When the reaction Co(iPr-amd)2(g) + 2 SiH3N(CH3)2(g) → CoSi2(s) + 2 HN(CH3)2(g) + 2 CH3CCH(g) + 4 CH3CN(g) + C2H4(g) + 7 H2(g) (iPr-amd: N,N'-diisopropylacetamidinate) is calculated with r2SCAN+rVV10//rev-vdW-DF2 (remark: this method missed its lab check, putting depositions too far uphill), the ZPE-uncorrected reaction energy (electronic energies only) is 10.88 eV, the Gibbs reaction energy at 200 °C, all gases at 1 bar each is 0.20 eV, the Gibbs reaction energy at 300 °C, all gases at 1 bar each is -1.69 eV and the Gibbs reaction energy at 400 °C, all gases at 1 bar each is -3.58 eV.
When the reaction 2/3 Al(CH3)3(g) + MoI4(g) → Mo(s) + 2/3 AlI3(g) + 2 CH3I(g) is calculated with rev-vdW-DF2 (remark: this method missed its lab check, putting depositions too far uphill), the ZPE-uncorrected reaction energy (electronic energies only) is -0.89 eV, the Gibbs reaction energy at 200 °C, all gases at 1 bar each is -1.28 eV, the Gibbs reaction energy at 300 °C, all gases at 1 bar each is -1.36 eV and the Gibbs reaction energy at 400 °C, all gases at 1 bar each is -1.44 eV.
We ran rev-vdW-DF2 on the reaction RhCp(CO)2(g) + 17/14 Al(CH3)3(g) + 1/2 H2(g) → RhAl(s) + 3/14 Al(CH3)2Cp(g) + CpH(g) + 2 CO(g) + 15/7 CH4(g) (remark: this method missed its lab check, putting depositions too far uphill) and found that its ZPE-uncorrected reaction energy (electronic energies only) is -1.72 eV, its Gibbs reaction energy at 200 °C, all gases at 1 bar each is -3.06 eV, its Gibbs reaction energy at 300 °C, all gases at 1 bar each is -3.33 eV and its Gibbs reaction energy at 400 °C, all gases at 1 bar each is -3.60 eV.
We ran RPBE//rev-vdW-DF2 on the reaction 5 TaF5(g) + 25/4 N2H4(g) → Ta5N6(s) + 13/4 N2(g) + 25 HF(g) (remark: this method missed its lab check, putting depositions too far uphill) and found that its ZPE-uncorrected reaction energy (electronic energies only) is 13.52 eV, its Gibbs reaction energy at 200 °C, all gases at 1 bar each is 1.98 eV, its Gibbs reaction energy at 300 °C, all gases at 1 bar each is -0.13 eV and its Gibbs reaction energy at 400 °C, all gases at 1 bar each is -2.26 eV.